compound; symmetry; system; theory; computed VBM–CBM gap [eV]
WRu3N4; #156; fixed WMo3N4 cell; AM05; 0.00
CdGaSbS; #160; -; HSE03; 0.70